Calculated properties

ordered Ta₀.₅Nb₀.₅As₀.₂₅P₀.₇₅ [Pmm2], under uniaxial strain of +2.4% in the [100] direction, other dimensions fixed by DFT (PBEsol) → energy relative to the unstrained structure 9.282 meV/atom, uniaxial normal stress (compression negative) 7.870 GPa